Calculated properties

With HSE06, we obtain for Rh(Sc) (8-fold site) in Sc5 Si3 (space group P6_3/mcm) (1 in 20) a near-Fermi-level density of states (DOS, window half-width ≈ 0.4 eV) of 0.448 states/eV per atom.
With optB88-vdW, we obtain for Ge substituting for Al (site 1 of 4) in Mg3LaAl8 (space group P3m1) (4.17% Ge) a near-Fermi-level density of states (DOS, window half-width ≈ 0.4 eV) of 0.430 states/eV per atom.
Calculations on Ni5 Pd1 Se5 Te3 (space group Cm) with r2SCAN yield a crystal density of 7.141 g/cm^3, an average nearest-neighbor distance of 2.405 Å, a unit-cell parameter a of 12.47 Å, a b lattice parameter of 7.383 Å, a lattice constant c of 7.192 Å and a β (conventional cell) of 124.2 °.
Calculations on a neutral Ti vacancy in Ag2CuTiS4 (space group I-42m) (40-atom cell, from the pure elements) with HSE06 (remark: doubtful: it includes the strain energy of another functional's geometry) yield a formation energy of 7.90 eV.
With BEEF-vdW, we obtain for V(Al)^{×} (next to 2 Al) in Al3 Cu1 Y3 (space group P-1) (28-atom cell) a near-Fermi-level density of states (DOS, window half-width ≈ 0.4 eV) of 0.926 states/eV per atom.
Calculations on a (001)-oriented film of Cu4 Pt1 (about 7 Å thick) with HSE06 yield a work function of 4.64 eV.
Calculations on the (010) surface of La3In2Ga2 (space group C2/m) (8.3 Å film) with PET-OMat-S (machine-learned potential) yield a surface energy γ of 0.80 J m-2.
With r2SCAN, we obtain for a neutral In-on-Ge antisite in CdIn2GeO6 (space group R3) (40-atom cell) a net spin magnetisation per cell of 1 μB and a maximum atom-resolved spin moment of 0.090 μB.